DFT results

At the HSE06 level, MgSO$_4$(110) surface in I4$_1$/amd (thickness t = 11.6 Å) shows an IP of 9.25 eV.